DFT results

Within r²SCAN, B at a vacancy trap on the Nb sublattice of hexagonal niobium disilicide (space group P6₂22) (remark: not checked against measurements) is found to have a log₁₀ c_v for 50% B trapping at 100 °C (c_v in vacancies per host atom) of -9.3, a log₁₀ c_v for 50% B trapping at 400 °C (c_v in vacancies per host atom) of -5.6 and a log₁₀ c_v for 50% B trapping at 800 °C (c_v in vacancies per host atom) of -3.9.